Crystal  Case  Theory  Remark  Result
a 5-layer stack of MoS2 in AbA BcB AbA CaC AbA stacking  sites lettered from the bottom, anions in capitals  LDA  not checked against measurements  in-plane lattice parameter a constrained to the monolayer value 3.120 angstrom; dipole potential step (upper vacuum relative to lower vacuum) -3.2 mV; perpendicular 2D polarization P⊥ (positive from bottom to top) -0.028 pC/m
nanosheet of WS2 with 5 layers arranged as AbA BcB AbA CaC AcA  sites lettered from the bottom, anions in capitals  rev-vdW-DF2  not checked against measurements  in-plane lattice parameter a constrained to the monolayer value 3.170 angstrom; binding energy per pair of adjacent layers 22.63 meV Å⁻²; dipole potential step (upper vacuum relative to lower vacuum) 61.3 mV; perpendicular 2D polarization P⊥ (positive from bottom to top) 0.543 pC/m
4-layer stack of BN in Ab Ca Ab Bc stacking  sites lettered from the bottom, anions in capitals  optB86b-vdW  not checked against measurements  in-plane lattice parameter a constrained to the monolayer value 2.510 angstrom; binding energy per pair of adjacent layers 25.34 meV Å⁻²; dipole potential step (upper vacuum relative to lower vacuum) 145.8 mV; perpendicular 2D polarization P⊥ (positive from bottom to top) 1.291 pC/m
5-layer stack of WSe2 in AbA CaC BcB AbA BaB stacking  sites lettered from the bottom, anions in capitals  rev-vdW-DF2  not checked against measurements  in-plane lattice parameter a constrained to the monolayer value 3.299 angstrom; binding energy per pair of adjacent layers 22.64 meV Å⁻²; dipole potential step (upper vacuum relative to lower vacuum) 159.9 mV; perpendicular 2D polarization P⊥ (positive from bottom to top) 1.416 pC/m